Calculations on GaInSeTe in No. 156 with rVV10 (remark: doubtful: it relaxed to a cell whose proportions differ from the given one's by over 8%) yield a CBM effective mass of 0.22 m_0. Calculations on MgWO4 in C2/c with vdW-DF-cx yield a CBM effective mass of 2.63 m_0. With EV93, we obtain for InYSe<sub>2</sub> in No. 160 a CBM effective mass of 0.48 m_0. With rMS-RPBEl, we obtain for AlSc<sub>4</sub>As<sub>3</sub>Se<sub>3</sub> in No. 25 a CBM effective mass of 1.36 m_0. Calculations on RuFeSrO<sub>6</sub> in No. 149 with r²SCAN+rVV10 (remark: doubtful: the gap is so narrow that the bands may be inverted) yield a CBM effective mass of 3.51 m_0. With PBEsol, we obtain for K5LiSbAs in R3m a CBM effective mass of 0.13 m_0. Calculations on a sheet of SnGeS2Se2 in Cm (2 layers) with rev-vdW-DF2 (remark: doubtful: the gap is so narrow that the bands may be inverted) yield a CBM effective mass of 0.31 m_0. Calculations on Al<sub>2</sub>GaPSb<sub>2</sub> in No. 8 with LDA yield a CBM effective mass of 0.21 m_0. With TASK, we obtain for zircon scandium vanadate a CBM effective mass of 1.15 m_0. With HSE06+D3(BJ), we obtain for a 2D slab of Mo<sub>3</sub>W<sub>2</sub>Se<sub>10</sub> in No. 8 (layer count 2) a CBM effective mass of 0.42 m_0. With r²SCAN, we obtain for Rb2PdBr3I in Amm2 a CBM effective mass of 0.82 m_0. Calculations on Ga<sub>5</sub>InSe<sub>2</sub>S<sub>4</sub> in No. 8 with LDA yield a CBM effective mass of 0.15 m_0. Calculations on PtSn<sub>2</sub>S<sub>4</sub>Se<sub>2</sub> in No. 8 with rev-vdW-DF2 yield a CBM effective mass of 0.75 m_0. With r²SCAN+D3(BJ), we obtain for Al2CS in I-42d a CBM effective mass of 0.32 m_0. Calculations on GaRbSbH in No. 156 with r²SCAN+D4 yield a CBM effective mass of 0.08 m_0. With GLLB-SC, we obtain for TiP<sub>2</sub>S<sub>6</sub> in No. 146 a CBM effective mass of 1.87 m_0. Calculations on HfCa<sub>3</sub>Sr<sub>3</sub>O<sub>8</sub> in No. 12 with LDA yield a CBM effective mass of 0.66 m_0. With r²SCAN, we obtain for Sr2CaIn2As4 in C2/m a CBM effective mass of 0.25 m_0. Calculations on SnZrSe<sub>4</sub> in No. 36 with MS-PBEl (remark: doubtful) yield a CBM effective mass of 0.51 m_0. Calculations on Mn<sub>2</sub>CrSrF<sub>8</sub> in No. 65 with r²SCAN (remark: not the ground state) yield a CBM effective mass of 0.58 m_0. With r²SCAN, we obtain for Cd<sub>2</sub>La<sub>2</sub>AgKF<sub>12</sub> in No. 174 a CBM effective mass of 0.56 m_0. With r²SCAN+rVV10, we obtain for SrFeO6I in P312 (remark: not the ground state) a CBM effective mass of 1.16 m_0. Calculations on CuPN<sub>2</sub> in No. 43 with PBEsol (remark: doubtful: it relaxed to a cell whose proportions differ from the given one's by over 8%) yield a CBM effective mass of 0.42 m_0. With SCAN, we obtain for Sn<sub>2</sub>Ge<sub>3</sub>Se<sub>2</sub>Te<sub>3</sub> in No. 160 (remark: doubtful: the gap is so narrow that the bands may be inverted) a CBM effective mass of 0.33 m_0.